Calculations on a (11-20)-oriented trigonal FeINaO6 surface [P312, trigonal] (film thickness 5.0 Å) with r²SCAN+rVV10 yield an electron affinity of 5.6 eV.